DFT results

According to rev-vdW-DF2, the reaction TiNI3* → TiI3* + N* on N/Ti-terminated TiN(100) has a Ti-N distance in the transition state (breaking bond) of 3.38 Å, a magnitude of the transition state's imaginary frequency (rigid slab) of 140 cm-1, a net Bader charge on the adsorbate in the transition state of -0.91 e and a zero-point correction to the forward barrier of -0.04 eV.